First-principles data

When Sb substituting for Ge in alpha-GeTe (R3m) (1 in 16) is calculated with PBEsol, the calculated widest band gap in the vicinity of the Fermi level is 0.220 eV and the calculated occupied-unoccupied gap is 0.000 eV. In the lab, undoped GeTe (R3m) shows an optical gap of 0.8 eV (crystalline, approximate absorption edge, probably Burstein-shifted above the true gap).